DFT results

* a-MgAl<sub>2</sub>O<sub>4</sub>, one Ne atom, at one cell's bottleneck, in a ring of 4 Al, 1 Mg and 5 O atoms, centred 1.38 Å from the nearest atom of the undisturbed glass, closest contact Ne to O 2.18 Å, at the transition state: r2SCAN+rVV10 (remark: a learned potential made the glass; bonds of the glass change) Bader charge of Ne -0.08 e, largest displacement of an atom of the glass 0.83 Å, strain energy of the glass 1.29 eV